Within DFT (PBEsol), a neutral Hf vacancy in HfTi3Zn4 (space group P4/mmm) (32-atom cell, from the pure elements) is found to have a formation energy of 2.1 eV. Within r2SCAN meta-GGA, a Hf atom occupying an Y lattice site in Mg3Y3CuSi2 (space group P-62m, no. 189) (1/9 substitution) is found to have a substitution energy of 1.1 eV. Within TASK, the W8Cr (1 1 0) surface (space group I4/mmm, no. 139) (slab thickness = 13.2 Å) is found to have a density of states within about 0.2 eV of the Fermi level of 0.575 states/eV per atom. Within optB88-vdW, an As atom occupying a N lattice site in La2PtN2 (space group I4/mmm, no. 139) (1/10 substitution) (remark: doubtful: it includes the strain energy of another functional's geometry) is found to have a substitution energy of 2.0 eV. Within HSE06 hybrid DFT, L21 MnRh2Al is found to have a density of states within about 0.2 eV of the Fermi level of 0.282 states/eV per atom, a spin polarisation near the Fermi level of 10.76 % and a largest spin moment on one atom of 4.183 μB. Within r2SCAN+SOC, Sc4Pd5Ag (space group P4/mmm, no. 123) is found to have a density of states within about 0.2 eV of the Fermi level of 0.533 states/eV per atom. Nb4InTe4Se4 (space group F-43m) was studied in WC, where its density of states within about 0.4 eV of the Fermi level equals 0.625 states/eV per atom. Ca2ZnO3 (space group Cmc21, no. 36) was studied in HSE06 hybrid DFT, where its lattice constant a equals 11.26 Å, its lattice constant b equals 6.488 Å, its lattice constant c equals 4.850 Å, its density equals 3.629 g/cm³, its mean distance to the nearest neighbour equals 2.063 Å and its shortest distance between two atoms equals 1.950 Å.